Simulation summary

YPdNiIn, (110) film, about 9 Å thick, with Pb for the outermost In
functional: HISS+SOC
WF: 3.32 eV

Sc₄IrCo₂ (R-3m), neutral cobalt-on-iridium antisite (CoIr), 28-atom cell, chemical potentials of the pure elements
functional: r²SCAN+rVV10
formation energy: 1.84 eV

Rb₂AsOF₅ (I4mm), neutral missing rubidium atom (VRb), 36-atom cell, chemical potentials of the pure elements
functional: r²SCAN
formation energy: 5.82 eV

Ti₅Cu₃Al₂ (P3m1), neutral aluminum-on-titanium antisite (AlTi) (site 4 of 5), 40-site supercell
functional: PBEsol
electronic DOS in a window of about ±0.4 eV centered on the Fermi energy: 0.832 states/eV per atom

Sb2Se (P-3m1), neutral Sb-on-Se antisite (6-fold site), 36-atom cell
functional: MS1
calculated energy gap between occupied and unoccupied states: 0.000 eV

Bi₂SbTe (R-3m), (11-20) facet, 11.5 Å thick
functional: PBEsol
remark: doubtful
WF: 4.29 eV

La2AsTe (R-3m), neutral Te-on-As antisite, 28-atom cell
functional: r²SCAN
average outward breathing displacement of the defect's nearest neighbours: 0.145 Å
largest atomic shift in the host crystal: 0.150 Å

Sc2Mn2O7 (Fd-3m), Ti substituting for Sc, 1 in 8
functional: PBEsol
remark: doubtful: the cell isn't fully relaxed
calculated largest energy gap near the Fermi level: 1.080 eV
calculated energy gap between occupied and unoccupied states: 0.000 eV

PdIn (P2₁3), (001) facet, 5.2 Å thick
functional: r²SCAN+D3(BJ)-ATM
specific surface energy: 1.16 J/m²

RhCu₂In (I-4m2), (100) facet, 3.9 Å thick
functional: GAM
WF: 4.13 eV

Pb₄SnTe₅ (I4/mmm), (100) facet, 4.5 Å thick
functional: HSE06
calculated E_gap: 1.43 eV
lab value: Pb0.8Sn0.2Te (alloy, Fm-3m): band gap 0.21 eV (300 K, p-type, near-surface region, from extrapolation of capacitance curve, electrolyte capacitance-voltage)

MgYZn₂In (F222)
functional: MACE-MPA-0 (machine-learned potential)
B0: 65 GPa